Calculated properties

Q: What does HSE06-D3(BJ)//r²SCAN+rVV10 give for HfCl4 adsorbed on a full inhibitor layer of butanethiol (bound by BuSH + NH2* → C4H9S* + NH3; 3.8 per nm²) on aminated m-HfO₂(001) with 3.8 bridging NH₂/nm² and 3.8 bridging OH/nm² (lateral cell area: 1.06 nm²) (remark: not checked against measurements; the slab has a lower form)?
A: The non-dissociative adsorption energy (negative if bound) is -0.44 eV.